First-principles data

r²SCAN shifted to the HSE06 gap predicts that Sr2DyCu2GaO7 in Ima2, No. 46 has an a-axis refractive index at 589 nm of 1.94, a n (E ∥ b, λ = 589 nm) of 2.37 and a refractive index along the c axis at 589 nm of 2.35. DFT-r2SCAN gives FeNi12Al3 in P4/mmm, No. 123 a ρλ along the worst axis of 20.8 ×10⁻¹⁶ Ω m² and a current spin polarisation P of 38 %. DFT-r2SCAN gives CaAg3Al3 in P21/m, No. 11 an imaginary dielectric function ε_2 (interband only) at 0.5 eV of 83, an imaginary dielectric function ε_2 (interband only) at 0.75 eV of 38, an imaginary dielectric function ε_2 (interband only) at 1 eV of 25, an imaginary dielectric function ε_2 (interband only) at 1.25 eV of 20, an imaginary dielectric function ε_2 (interband only) at 1.5 eV of 23 and an imaginary dielectric function ε_2 (interband only) at 2 eV of 28. DFT-r2SCAN gives TmOsB2 in Pnma, No. 62 an incompressibility of 227 GPa. DFT-r2SCAN predicts that Ta4CuGe in P4/mcc has an orbital-resolved DOS at E_F for Ta 5d (eV⁻¹ per Ta atom) of 0.97, an orbital-resolved DOS at E_F for Cu 3d (eV⁻¹ per Cu atom) of 0.27, an orbital-resolved DOS at E_F for Ge 4s (eV⁻¹ per Ge atom) of 0.019 and an orbital-resolved DOS at E_F for Ge 4p (eV⁻¹ per Ge atom) of 0.075. DFT-r2SCAN gives PdTi4S8 in C2/m a formation energy of -1.41 eV/atom. r²SCAN+rVV10 predicts that Cs2Tl2IrO4 in C2/m, No. 12 has a closest Ir–O contact distance of 1.91 angstrom, a closest Tl–O contact distance of 2.45 angstrom and a closest Cs–O contact distance of 2.98 angstrom. r²SCAN+rVV10 gives Li2AgCuBr4 in Pmn21 a ⟨q_Bader⟩(Li) of 0.89 e, a ⟨q_Bader⟩(Ag) of 0.48 e, a ⟨q_Bader⟩(Cu) of 0.54 e and a ⟨q_Bader⟩(Br) of -0.70 e. r²SCAN + SOC predicts that C22H38N2O6S2 in P-1 has a SOC-induced valence-band spin splitting of 0.00 meV, a valence-band spin-splitting strength α_v of 0.00 eV Å, a conduction-band spin splitting of 0.00 meV and a CB spin-splitting coefficient α of 0.00 eV Å. DFT-r2SCAN predicts that HoHg3 in P63/mmc, No. 194 has a D(E_F) with spin-orbit interaction of 0.48 per eV per atom. DFT-r2SCAN predicts that Sc4IrGe8 in Pmm2, No. 25 has a reflectivity (450 nm) of 53 %, a reflectivity (550 nm) of 53 %, a reflectivity (633 nm) of 54 % and a reflectivity (650 nm) of 54 %. DFT-r2SCAN predicts that KAg3Mg4F12 in Im-3, No. 204 has a density-of-states mass of conduction electrons of 0.55 m_0, a N_c at 300 K of 1e+19 cm⁻³, a splitting between the lowest and second-lowest conduction bands of 3.16 eV, a hole mass of 28 m_0, a valence-band density-of-states effective mass of 37 m_0 and an effective density of states in the valence band at 300 K of 5.7e+21 cm⁻³.